YZn4 in Cmcm by r²SCAN => CIE L* 75, redness (a*) 15, color parameter b* 5, C* 16
monoclinic cesium calcium orthophosphate in P21/m by r²SCAN => E_hull 0.0 meV atom⁻¹, cohesive energy per atom 5.35 eV per atom, crystal density 3.70 g cm⁻³
tetragonal Ag2 In1 Mn1 S4 in I-4 by r²SCAN => elastic modulus c11 69.5 GPa, elastic modulus c12 59.0 GPa, elastic modulus c13 56.5 GPa, elastic modulus c33 66.5 GPa, elastic modulus c44 16.4 GPa, elastic modulus c66 20.0 GPa
1T-MnSe2 in P-3m1 by r²SCAN+rVV10 => μ0M 0.57 T, spin polarization ratio at the Fermi level 82 %; vs measured: MnSe2 (P-3m1): saturation moment per atom 1.3 μB (monolayer, film, approximate, MBE-grown on GaSe-seeded GaAs)
Hf2Zr3TaN6 in C2/m by r²SCAN => Re εr at 633 nm wavelength -18, imaginary part of the dielectric constant at a wavelength of 633 nm 3.5
LaFeCo2 in R-3m by r²SCAN => mean atoms-in-molecules (AIM) basin volume for La 23.9 Å^3, mean atoms-in-molecules (AIM) basin volume for Fe 16.8 Å^3, mean atoms-in-molecules (AIM) basin volume for Co 16.5 Å^3
rhombohedral Bi1 Br6 Cs1 In2 in R3 by r²SCAN+rVV10 shifted to the HSE06 gap => refractive index in the long-wavelength limit 2.19, electronic contribution to the dielectric constant 4.82, n(589 nm) 2.46, birefringence in the long-wavelength limit 0.041, 589 nm birefringence 0.049, direct-transition absorption onset at α = 1 × 10⁴ cm⁻¹ 2.33 eV
monoclinic Cl4 Cs1 In1 K2 in P2/m by r²SCAN+rVV10 => formation energy per atom -1.93 eV per atom
triclinic C4H10N3O5P in P-1 by HSE => theoretical band gap Eg 4.18 eV
C5H6MnN8 in Fdd2 by r²SCAN+rVV10 => principal component of the electric field gradient at the manganese site -1.04 ×10²¹ V/m², EFG asymmetry parameter η at the Mn site 0.90, magnitude of CQ(Mn) 8.30 MHz, position of the highest-frequency peak in the manganese NQR spectrum 2.23 MHz
Rb5AuCl4 in I4/mmm by r²SCAN+rVV10 => E_hull 33 meV atom⁻¹, cohesive energy per atom 3.17 eV per atom, crystal density 3.53 g cm⁻³, formation enthalpy with spin-orbit coupling -1.830 eV per atom
tetragonal Hf1 Nb1 O1 Zr2 in P4/mmm by r²SCAN => imaginary dielectric function ε2 (interband only) at 3 eV 14, imaginary dielectric function ε2 (interband only) at 5 eV 10